Simulation summary

amorphous SiO2 with 4.1 OH per nm², C atom (in a molecule with no bond to the surface; bonded to 3 H and C; one of 6 alike) of intact adsorbed SiH2(NHtBu)2, coverage 0.69 per nm²
functional: PBEsol ΔSCF on r2SCAN+rVV10 geometries
remark: its lab check passed, but had no case like this; one small patch, and a learned potential made the glass; the surface is metastable, as it has a lower form
BE(C 1s) relative to E_vac of the surface prior to adsorption (single-line experimental calibration): 289.88 eV

amorphous HfO2 with 6.7 OH per nm², C atom (in C11H24HfN3; bonded to 3 H and N; one of 6 alike) of reacted HfCp(NMe2)3 (split into C9H17HfN2 (on O) and C2H7N (with H from the slab, with no bond to the surface)), coverage 0.84 per nm²
functional: HSE06 ΔSCF on r2SCAN+rVV10 geometries
remark: its lab check passed, but had no case like this; one small patch, and a learned potential made the glass; other products may be lower
BE(C 1s) relative to E_vac of the surface prior to adsorption (single-line experimental calibration): 289.38 eV

clean Mo(110) surface, C atom (bonded to 2 C and F, and to 2 Mo of the surface) of intact adsorbed hexafluorobutadiene, coverage 0.89 × 10¹⁴ cm⁻²
functional: r2SCAN ΔSCF on r2SCAN+rVV10 geometries
remark: its lab check passed, but had no case like this; at best metastable, as a reacted form is lower
C 1s core-level binding energy (CLBE, Fermi-level reference, aligned to one measured peak): 285.88 eV

clean Ru(0001) surface, C atom (bonded to 3 F, and to Ru of the surface) of intact adsorbed CF3, coverage 0.99 × 10¹⁴ cm⁻²
functional: PBEsol ΔSCF on r2SCAN+rVV10 geometries
remark: its lab check passed, but had no case like this
C 1s core-level binding energy (CLBE, Fermi-level reference, aligned to one measured peak): 289.44 eV